r2SCAN + transition-state theory run on interstitial hydrogen in amorphous InGaZnO4 quenched at 270 K/ps, 168-atom sample no. 2 (remark: a learned potential made the glass; the activation energy is too high, to judge by measurements) finished: base-10 logarithm of the defect diffusivity in cm²/s at 200 °C, Fermi energy at the conduction band edge, with trapping at charge -1 = -17.1, base-10 logarithm of the defect diffusivity in cm²/s at 400 °C, Fermi energy at the conduction band edge, with trapping at charge -1 = -12.4
HSE06 ΔSCF on r2SCAN+rVV10 geometries run on β-Si3N4 (0001) facet functionalized with NH2 at 6.0/nm² and NH at 6.0/nm², Hf atom (in Cl2H2HfN; bonded to N and 2 Cl, and to 4 N of the surface) of the adsorbed product of the step N-HfCl3* + NH3 → N-HfCl2(NH2)* + HCl (earlier: HfCl4 binds at N-H and loses Cl as HCl), coverage 0.67 per nm² (remark: its lab check passed, but had no case like this; its calibration, in a metal, may not carry over; the product may have lower forms; less sure for a transition metal in a compound) finished: Hf 4f7/2 binding energy (referenced to the vacuum level of the adsorbate-free surface, calibrated to one measured line) = 19.89 eV